| compound | space group | theory | result | experimental value |
|---|---|---|---|---|
| InS | No. 157 | DFT (r2SCAN) | mass density 4.72 g cm⁻³; decomposition energy ΔEd (compound minus competing phases) 111 meV atom⁻¹; energy of cohesion 3.27 eV atom⁻¹ | InS (orthorhombic, Pnnm): density 5.2 g/cm³ (298 K) |
| AlAuTe₂ | No. 122 | r2SCAN+rVV10 | mass density 6.73 g cm⁻³; decomposition energy ΔEd (compound minus competing phases) 47 meV atom⁻¹; energy of cohesion 3.44 eV atom⁻¹ | - |
| MoInScO₆ | No. 30 | DFT (r2SCAN) | mass density 5.50 g cm⁻³; decomposition energy ΔEd (compound minus competing phases) 57 meV atom⁻¹; energy of cohesion 5.71 eV atom⁻¹ | - |
| VCr₃Mg₂O₈ | No. 166 | r2SCAN+U | mass density 4.35 g cm⁻³; decomposition energy ΔEd (compound minus competing phases) 6 meV atom⁻¹ | - |
| ordered Cd₀.₅Zn₀.₅As₂ | No. 7 | r2SCAN+rVV10 | mass density 5.30 g cm⁻³; decomposition energy ΔEd (compound minus competing phases) 27 meV atom⁻¹; energy of cohesion 2.68 eV atom⁻¹ | - |
| SiN2 | Pa-3 | DFT (r2SCAN) | mass density 4.26 g cm⁻³; decomposition energy ΔEd (compound minus competing phases) 375 meV atom⁻¹; energy of cohesion 5.37 eV atom⁻¹ | - |
| langbeinite-type K₂Ni₂S₃O₁₂ | - | r2SCAN+U | mass density 3.36 g cm⁻³; decomposition energy ΔEd (compound minus competing phases) -7 meV atom⁻¹ | - |
| Au₆Th₃Ba₃Sb₈ | No. 146 | r2SCAN+rVV10 | mass density 9.94 g cm⁻³; decomposition energy ΔEd (compound minus competing phases) 34 meV atom⁻¹; energy of cohesion 4.44 eV atom⁻¹ | - |